Simulation summary

With r²SCAN, we obtain for rhombohedral BaTiO3 in R3m a mean net atomic charge of Ba from Bader analysis of 1.58 e, a mean net atomic charge of Ti from Bader analysis of 2.29 e and a mean net atomic charge of O from Bader analysis of -1.29 e.
With r²SCAN, we obtain for RaSrCaMoO₆ in F4̄3m a mean net atomic charge of Ra from Bader analysis of 1.63 e, a mean net atomic charge of Sr from Bader analysis of 1.67 e, a mean net atomic charge of Ca from Bader analysis of 1.56 e, a mean net atomic charge of Mo from Bader analysis of 2.89 e and a mean net atomic charge of O from Bader analysis of -1.29 e.
With r²SCAN, we obtain for the Co-Pd-Pt compound CoPdPt₃ in C2/m a mean net atomic charge of Co from Bader analysis of 0.68 e, a mean net atomic charge of Pd from Bader analysis of -0.01 e and a mean net atomic charge of Pt from Bader analysis of -0.22 e.
With r2SCAN+rVV10, we obtain for Ba3AlSb3 in Cmce a mean net atomic charge of Ba from Bader analysis of 1.32 e, a mean net atomic charge of Al from Bader analysis of 1.54 e and a mean net atomic charge of Sb from Bader analysis of -1.83 e.
Calculations on the Er-Co-Sn compound ErCoSn in Pnma with r²SCAN yield a mean net atomic charge of Er from Bader analysis of 1.50 e, a mean net atomic charge of Co from Bader analysis of -0.60 e and a mean net atomic charge of Sn from Bader analysis of -0.90 e.
Calculations on ordered Hf₀.₅Zr₂.₅C₂ in C2/m with r²SCAN yield a mean net atomic charge of Hf from Bader analysis of 1.98 e, a mean net atomic charge of Zr from Bader analysis of 1.36 e and a mean net atomic charge of C from Bader analysis of -2.19 e.
Calculations on potassium magnesium tungsten oxide (K₄MgW₃O₁₂) in P1̄ with r²SCAN yield a mean net atomic charge of K from Bader analysis of 0.88 e, a mean net atomic charge of Mg from Bader analysis of 1.78 e, a mean net atomic charge of W from Bader analysis of 2.92 e and a mean net atomic charge of O from Bader analysis of -1.17 e.
Calculations on the Ba-Mg-Zn compound BaMg₄Zn₄ in P4₂/nmc with r²SCAN yield a mean net atomic charge of Ba from Bader analysis of 1.23 e, a mean net atomic charge of Mg from Bader analysis of 1.38 e and a mean net atomic charge of Zn from Bader analysis of -1.69 e.
Calculations on C14H12FNO2 in Pc with r2SCAN+rVV10 yield a mean net atomic charge of C from Bader analysis of 0.21 e, a mean net atomic charge of H from Bader analysis of 0.12 e, a mean net atomic charge of O from Bader analysis of -1.19 e, a mean net atomic charge of N from Bader analysis of -1.34 e and a mean net atomic charge of F from Bader analysis of -0.70 e.
Calculations on the Mg-Al compound Mg₄Al₅ in P6₃/mmc with r²SCAN yield a mean net atomic charge of Mg from Bader analysis of 1.41 e and a mean net atomic charge of Al from Bader analysis of -1.13 e.
Calculations on potassium manganese iodide (K₂Mn₃I₈) in C2/m with r2SCAN+U+rVV10 yield a mean net atomic charge of K from Bader analysis of 0.84 e, a mean net atomic charge of Mn from Bader analysis of 1.23 e and a mean net atomic charge of I from Bader analysis of -0.67 e.
Calculations on Rh₆BSb₂ in C2/m with r²SCAN yield a mean net atomic charge of Rh from Bader analysis of -0.27 e, a mean net atomic charge of B from Bader analysis of 0.21 e and a mean net atomic charge of Sb from Bader analysis of 0.72 e.